Within PBEsol on HSE06 geometries, an As-on-O substitution in monoclinic gallium sesquioxide (0 charge state, spin-1/2, at the O site with 3 Ga neighbors at an average distance of 1.91 Å, near-Cs symmetry) (remark: this charge is never the stable one) is found to have a total spin population on the As atoms of 0.54 electrons, a total spin population on the Ga atoms of 0.11 electrons and a total spin population on the O atoms of 0.35 electrons.